DFT results

Compound, System, Functional, Remark, "N 1s binding energy (referenced to the vacuum level of the adsorbate-free surface, calibrated to one measured line) [eV]"
chlorine-passivated Si(100)-2×1 surface with a single Cl on every dimer atom, "N atom (in C4H11N; bonded to 2 H and C, and to Si of the surface; donating 2 H bonds to Cl) of reacted tBuNH2 (bonded to the surface, from which Cl came loose), adsorbed at an areal density of 0.85/nm²", HSE06 ΔSCF on r2SCAN+rVV10 geometries, other products may be lower, 406.08